First-principles data

We ran DFT-PBEsol on CoCu2Al3 (space group P3m1) and found that its polycrystalline shear wave velocity is 3.184 km/s and its elastic Debye temperature θ_D is 451.2 K.

We ran MACE-MPA-0+D3(BJ) (machine-learned potential) on Sc3LuH4O4Se4 (space group Cm) and found that its polycrystalline shear wave velocity is 2.535 km/s and its elastic Debye temperature θ_D is 347.8 K.

We ran SevenNet-l3i5 (machine-learned potential) on Sc2ZrTi3Mn2P4 (space group Cm) and found that its polycrystalline shear wave velocity is 3.307 km/s and its elastic Debye temperature θ_D is 443.5 K.

When the Ag-Cu-Au compound Ag10CuAu3 (space group Pm) is calculated with PET-OMat-S (machine-learned potential), the polycrystalline shear wave velocity is 1.354 km/s and the elastic Debye temperature θ_D is 175.9 K.

We ran DFT-PBEsol on HgZnS2 (space group Pmc21) and found that its polycrystalline shear wave velocity is 1.937 km/s and its elastic Debye temperature θ_D is 231.1 K.

When the Fe-Co-Pt-Ni compound Fe3Co2PtNi6 (space group Pm) is calculated with EAM (force field) (remark: doubtful: it relaxed to a cell whose proportions differ from the given one's by over 8%), the polycrystalline shear wave velocity is 2.429 km/s and the elastic Debye temperature θ_D is 362.6 K.

When Hf3TiRh4Si4 (hafnium titanium rhodium silicide) (space group Pm) is calculated with PET-OMat-S (machine-learned potential), the polycrystalline shear wave velocity is 2.930 km/s and the elastic Debye temperature θ_D is 390.4 K.

When In2Zn2PNO2 (space group Pm) is calculated with SevenNet-l3i5 (machine-learned potential), the polycrystalline shear wave velocity is 2.284 km/s and the elastic Debye temperature θ_D is 302.1 K.